At the r²SCAN level, hafnium(IV) nitride(101) (C2/m) shows a surface energy σ of 1.4 J m⁻².